Computed values

Task: estimate the DFT-r2SCAN result for LaAg7Ga5 (Imm2).
Answer: nearest neighbours (Ga–Ga) 2.63 Å, nearest neighbours (Ag–Ga) 2.69 Å, nearest neighbours (Ag–Ag) 2.81 Å and nearest neighbours (La–Ag) 3.21 Å

Q: What does r²SCAN+rVV10 give for Ta6Ba11S26 (P1, triclinic)?
A: The nearest neighbours (Ta–S) is 2.23 Å and the nearest neighbours (Ba–S) is 2.99 Å.

Q: What does r²SCAN+rVV10 give for AuK2Cs3Sb2 (R-3m, rhombohedral)?
A: The nearest neighbours (Au–Sb) is 2.66 Å, the nearest neighbours (K–Sb) is 3.58 Å, the nearest neighbours (Cs–Au) is 3.66 Å and the nearest neighbours (Cs–K) is 3.83 Å.

Q: What does r²SCAN+rVV10 give for rock-salt LuTe (Fm-3m)?
A: The nearest neighbours (Lu–Te) is 3.00 Å.

Q: What does DFT-r2SCAN give for GaZrSc (P6_3/mmc, hexagonal)?
A: The nearest neighbours (Sc–Ga) is 2.78 Å and the nearest neighbours (Zr–Zr) is 3.03 Å.

Q: What does DFT-r2SCAN give for RuMgLaRaO6 (I-4, tetragonal)?
A: The nearest neighbours (Ru–O) is 1.97 Å, the nearest neighbours (Mg–O) is 2.09 Å, the nearest neighbours (La–O) is 2.52 Å and the nearest neighbours (Ra–O) is 2.75 Å.

Task: estimate the r²SCAN+U result for Mn3LuRa4O12 (R-3m, rhombohedral).
Answer: nearest neighbours (Mn–O) 1.86 Å, nearest neighbours (Lu–O) 2.19 Å and nearest neighbours (Ra–O) 2.91 Å

Task: estimate the DFT-r2SCAN result for Nb3Ti2Hf2 (R-3m, rhombohedral).
Answer: nearest neighbours (Nb–Nb) 2.82 Å, nearest neighbours (Ti–Nb) 2.86 Å and nearest neighbours (Hf–Ti) 2.89 Å

Q: What does r²SCAN+rVV10 give for U3Cs2Se8 (C2/m, monoclinic)?
A: The nearest neighbours (U–Se) is 2.72 Å and the nearest neighbours (Cs–Se) is 3.54 Å.

Q: What does r²SCAN+rVV10 give for C17H17BrO5 (P2_1, monoclinic)?
A: The nearest neighbours (H–O) is 0.98 Å, the nearest neighbours (C–H) is 1.08 Å, the nearest neighbours (C–O) is 1.21 Å, the nearest neighbours (C–C) is 1.36 Å and the nearest neighbours (C–Br) is 1.90 Å.

Task: estimate the DFT-r2SCAN result for Cu2PdNi (Pmmn, orthorhombic).
Answer: nearest neighbours (Ni–Cu) 2.52 Å and nearest neighbours (Pd–Cu) 2.57 Å

Q: What does DFT-r2SCAN give for CuCd2NpO6 (C2/m)?
A: The nearest neighbours (Cu–O) is 1.94 Å, the nearest neighbours (Np–O) is 1.94 Å and the nearest neighbours (Cd–O) is 2.16 Å.

Q: What does DFT-r2SCAN give for InAu10Ca (Pmmm, orthorhombic)?
A: The nearest neighbours (Au–Au) is 2.71 Å, the nearest neighbours (Au–In) is 3.03 Å and the nearest neighbours (Ca–Au) is 3.19 Å.

Q: What does DFT-r2SCAN give for NiCoTi4As2 (Pm, monoclinic)?
A: The nearest neighbours (Ni–As) is 2.35 Å, the nearest neighbours (Co–As) is 2.39 Å, the nearest neighbours (Ti–Co) is 2.40 Å and the nearest neighbours (Ti–Ni) is 2.51 Å.

Q: What does DFT-r2SCAN give for YCo (Pm-3m)?
A: The nearest neighbours (Y–Co) is 2.94 Å.

Task: estimate the DFT-r2SCAN result for ZnAu5 (C2/m, monoclinic).
Answer: nearest neighbours (Au–Au) 2.85 Å and nearest neighbours (Au–Zn) 2.85 Å

Q: What does DFT-r2SCAN give for PdSbO4 (I4_1md, tetragonal)?
A: The nearest neighbours (Sb–O) is 1.98 Å and the nearest neighbours (Pd–O) is 2.03 Å.

Task: estimate the DFT-r2SCAN result for CsKThF6 (P-31c).
Answer: nearest neighbours (Th–F) 2.24 Å, nearest neighbours (K–F) 2.66 Å and nearest neighbours (Cs–F) 3.04 Å

Task: estimate the r²SCAN+rVV10 result for CrSI (Pmmn, orthorhombic).
Answer: nearest neighbours (Cr–S) 2.40 Å and nearest neighbours (Cr–I) 2.71 Å

Task: estimate the DFT-r2SCAN result for SrScOsO6 (P312).
Answer: nearest neighbours (Os–O) 1.88 Å, nearest neighbours (Sc–O) 2.09 Å and nearest neighbours (Sr–O) 2.53 Å

Q: What does r²SCAN+rVV10 give for C34H24F6MnN4O8 (P-1, triclinic)?
A: The nearest neighbours (Mn–O) is 2.11 Å.

Q: What does DFT-r2SCAN give for TaV2PtN (P4/mmm)?
A: The nearest neighbours (V–N) is 1.98 Å, the nearest neighbours (Ta–N) is 2.10 Å and the nearest neighbours (Ta–Pt) is 2.81 Å.

Task: estimate the r²SCAN+U result for Rb2Cu3CoF12 (C2/m).
Answer: nearest neighbours (Co–F) 1.83 Å, nearest neighbours (Cu–F) 1.89 Å and nearest neighbours (Rb–F) 2.91 Å

Task: estimate the r²SCAN+rVV10 result for TmHo2Cs3Se6 (C2/m, monoclinic).
Answer: nearest neighbours (Tm–Se) 2.84 Å, nearest neighbours (Ho–Se) 2.86 Å and nearest neighbours (Cs–Se) 3.55 Å